First-principles data

Crystal & System & Method & Remark & E$_{sol}$ (ref. bulk Re) [eV] \\
\hline
an extra Re atom in amorphous TiSi & relaxed from the largest voids, mean over sites & DFT (r2SCAN) & not checked against measurements; a learned potential made the glass & -0.02 \\